Computed values

Formula	System	Theory	Remark	Energy relative to the main interface site (as an interstitial, in the interior of Ge) [eV]	Energy relative to the main interface site (in place of Ge, in the first atomic layer of NiGe) [eV]	Energy relative to the main interface site (as an interstitial, in the interface) [eV]	Energy relative to the main interface site (as an interstitial, in the interior of NiGe) [eV]	Energy relative to the main interface site (in place of Ni, in the interior of NiGe) [eV]
O in an interstitial site at the interface between NiGe(101) and the Ge(111) substrate	1.79×10¹⁴/cm²	DFT-r2SCAN	another sort of site lies lower; an idealized interface; this method failed its lab check	0.79	-0.08	0.00	1.89	1.68